harmonic transition-state theory on RPBE//rev-vdW-DF2 predicts that the reaction MoO2Cl2* → MoO2Cl* + Cl* on Mo(110) precovered with 7.1 CO per nm² (1.12 nm² cell) (remark: may be too fast, as any rise to the separated fragments isn't counted) has a base-10 logarithm of the reaction probability per incident gas molecule at 300 °C, if not blocked by the layer of 0.0.
RPBE on r2SCAN geometries predicts that Hf diffusion via vacancies in niobium disilicide (P6₂22, #180) (Nb sublattice, paired with V_Nb, rich limits at the elemental references or the onset of spontaneous vacancy formation, other compounds not considered) (remark: the same calculation in r2SCAN missed its lab check; an upper bound; diffusion in real samples may be far faster) has a diffusion activation energy at the equilibrium vacancy concentration under Nb-rich conditions of 8.14 eV and a diffusion activation energy at the equilibrium vacancy concentration under Si-rich conditions of 6.56 eV.
r²SCAN predicts that ceria (Fm3̄m, #225) (C1 (fluorite) structure, fully relaxed tensile deformation in the [100] direction) (remark: run without spin, though a magnetic state lies lower at the highest stress; past the first instability in r2SCAN) has an ε_trans along [010] at ε_axial = +52.5% of -2.2 %, an ε_trans along [010] at ε_axial = +55% of -2.1 % and an ε_trans along [010] at ε_axial = +57.5% of -2.0 %.
HSE06 on r2SCAN geometries predicts that an O atom (bonded to 2 Ga and 1 Zn; 2.74 Å from the defect) at interstitial H (charge -1; as a hydroxyl; nearest metals Zn at 2.4 Å, Zn at 2.5 Å, Ga at 2.6 Å, Ga at 2.7 Å and Zn at 2.7 Å) in gallium zinc oxide (amorphous, 1 Ga per 1 Zn) (remark: such values missed their lab check; a learned potential made the glass; metals trap two of the electrons; includes a lasting rearrangement of the glass) has a ¹⁷O quadrupole coupling C_Q (eQV_zz/h) of 6.16 MHz.